Simulation summary

Within DFT (r2SCAN), a regular Ge-Ge bond with an added F atom near the nitrided GeO₂/Ge(001) interface (1.1 Å into the Ge from interface 2) (remark: one site in one model; its rebonding leaves an atom further out short of a bond; not checked against measurements) is found to have a binding energy (positive if bound) relative to a free F atom (charge +1 before and after) of 4.88 eV.
Within HISS, a V_O–F complex near the a-Al₂O₃/β-Ga₂O₃(-201) interface (3.3 Å into the β-Ga2O3 from interface 1) (remark: one site in one model; not checked against measurements) is found to have a binding energy (positive if bound) relative to a free F atom (charge +1 before and after) of 6.52 eV, a binding energy (positive if bound) relative to a free F atom (Fermi level at the VBM of β-Ga2O3) of 2.61 eV, a binding energy (positive if bound) relative to a free F atom (Fermi level at mid-gap of β-Ga2O3) of 5.28 eV and a binding energy (positive if bound) relative to a free F atom (Fermi level at the CBM of β-Ga2O3) of 4.77 eV.
Within HISS, an O vacancy with added F near the interface of SiO₂ on the (001) surface of Si (model 3) (0.4 Å into the amorphous SiO2 from interface 1) (remark: one site in one model; not checked against measurements) is found to have a binding energy (positive if bound) relative to a free F atom (charge +1 before and after) of 7.65 eV and a binding energy (positive if bound) relative to a free F atom (Fermi level at the VBM of Si) of 5.29 eV.
C on Si's site with added F near the interface of nitrided SiO2 on the polar faces of 4H-SiC (0.7 Å into the 4H-SiC from interface 1, the Si face, (0001), of 4H-SiC against nitrided SiO2) was studied in HISS (remark: one site in one model; not checked against measurements), where its binding energy (positive if bound) relative to a free F atom (Fermi level at the CBM of 4H-SiC) equals 6.37 eV.
a near-interface V_N–F defect in the Al₂SiO₅/GaN(0001) stack (0.8 Å into the GaN from interface 2, the N face, (000-1), of GaN against Al2SiO5) was studied in HISS (remark: one site in one model; includes a wider rearrangement of the stack; its depth differs with its charge; not checked against measurements), where its binding energy (positive if bound) relative to a free F atom (charge 0 before and after) equals 5.66 eV and its binding energy (positive if bound) relative to a free F atom (Fermi level at the CBM of GaN) equals 5.66 eV.